Within r2SCAN, MgAl2TiO6 (R3, rhombohedral) is found to have a volume of 9.3 Å³/atom.

HfZrMoGa (P4mm, tetragonal) was studied in SevenNet-0 (machine-learned potential), where its enthalpy of formation equals -0.34 eV/atom.

Pd2NiRu5 (I4/mmm, tetragonal) was studied in optB86b-vdW, where its calculated band-gap energy equals 0.00 eV.

BaGa2Al4 (Cmmm, orthorhombic) was studied in PET-OMAD-S (machine-learned potential), where its Voigt–Reuss–Hill shear modulus equals 23.81 GPa, its E_Hill equals 62.03 GPa, its Voigt-Reuss-Hill Poisson ratio ν_VRH equals 0.303, its polycrystalline longitudinal sound velocity equals 4.356 km s⁻¹, its transverse acoustic velocity vT in polycrystalline form equals 2.317 km s⁻¹ and its θD^el equals 281.3 K.

InAl3SbAs3 (P3m1, trigonal) (+3% (10-10) biaxial strain, out-of-plane dimension fixed) was studied in LDA, where its strain energy Es equals 20.37 meV per atom and its mean in-plane stress σ∥ (positive = tensile) equals 4.202 GPa.

Within HSE06, quartz-type germania (ε_[1-100] = -1.6%, uniaxial) is found to have a calculated band-gap energy of 5.48 eV. Measurements on unstrained GeO2 (hexagonal, quartz type, P3121) find a band gap of 6.6 eV.

Fr2AgScBr2Cl4 (I4/mmm, tetragonal) was studied in PET-MAD-S 1.6 (machine-learned potential), where its volume equals 30.7 Å³/atom.

Within r2SCAN, TaW2Nb (C2/m, monoclinic) is found to have a density ρ of 15.88 g cm⁻³, a mean distance to the closest neighbouring atom of 2.788 Å, an a-axis lattice constant of 5.588 Å, a lattice parameter b of 9.094 Å, a c of 2.802 Å and a conventional-cell β of 109.6 deg.

K2Li2TiSe4 (C222, orthorhombic) was studied in PBEsol, where its wavenumber of the lowest-lying optical phonon at the Brillouin zone centre (negative if imaginary) equals 29.14 1/cm, its average ε∞ equals 4.497 and its direction-averaged n(0) equals 2.121.

Within PBEsol, MgY2GeO6 (R-3, rhombohedral) is found to have a volume of 10.9 Å³/atom.

Hg2Al (P6_3mc, hexagonal) was studied in PBEsol, where its enthalpy of formation equals 0.07 eV/atom.

LuWN3 (P2_1/m, monoclinic) was studied in PET-MAD-S 1.6 (machine-learned potential) (remark: without LO-TO splitting), where its highest phonon wavenumber at q = 0 (without LO–TO splitting) equals 911 1/cm.